First-principles data

PBE gives germanium incorporated on the silicon sublattice ($\mathrm{Ge_{Si}}$) (6-fold site) in NbReSi [P31m] (on 1 of 9 sublattice sites) a density of states within about 0.4 eV of the Fermi level of 0.510 states/eV per atom. PBE gives a neutral zirconium-on-germanium antisite defect ($\mathrm{Zr_{Ge}}$) (site 2 of 2) in HfZrGe$_2$O$_8$ [I$\bar{4}$] (24-atom supercell, elemental reference states) a defect formation energy of -4.76 eV. r²SCAN predicts that CaFCl(11$\bar{2}$0) [P6$_3$/mmc] (film thickness 5.9 Å) has a surface energy of 0.67 J/m². PBEsol predicts that a neutral aluminum monovacancy ($\mathrm{V_{Al}}$) (site 4 of 4) in Ga$_4$Al$_4$P$_3$As$_5$ [Pm] (32-atom supercell, elemental reference states) (remark: doubtful) has a defect formation energy of 4.32 eV. PBE gives a neutral nitrogen monovacancy ($\mathrm{V_{N}}$) (site 1 of 2) in Ta$_6$CN$_2$ [P312] (27-atom supercell, elemental reference states) (remark: doubtful: it includes the strain energy of another functional's geometry) a defect formation energy of 3.79 eV. PET-MAD-S 1.6 (machine-learned potential) gives Sc4AlN5 [I4/mmm] an energy of formation of -2.01 eV per atom. WC predicts that Zr$_2$Au(100) [I4/mmm] (film thickness 5.0 Å) (remark: doubtful: it includes the strain energy of another functional's geometry) has a surface energy of 1.91 J/m². Measurements on Ag2O3 (Fdd2) find a formation enthalpy of 33.91 kJ/mol. PBE+D3 predicts that disilver trioxide [Fdd2] (remark: doubtful: it includes the strain energy of another functional's geometry) has an energy of formation of 0.06 eV per atom. PBEsol predicts that the (010) surface of ZrTiO4 [P21/m] (3.6 Å film) has a surface energy of 0.55 J/m². PBEsol gives CoNiB$_2$ [Pmn2$_1$] a lattice constant a of 2.971 Å, a lattice constant b of 5.347 Å, a lattice constant c of 3.877 Å, a density of 7.508 g/cm³, a mean distance to the nearest neighbour of 1.942 Å and a shortest distance between two atoms of 1.797 Å. PBEsol gives Ga$_3$As$_2$Sb(11$\bar{2}$0) [P3m1] (film thickness 8.3 Å) a surface energy of 0.58 J/m². PBE gives Y$_2$CoAgBi$_2$(11$\bar{2}$0) [R3m] (film thickness 4.6 Å) an electron affinity of 3.41 eV.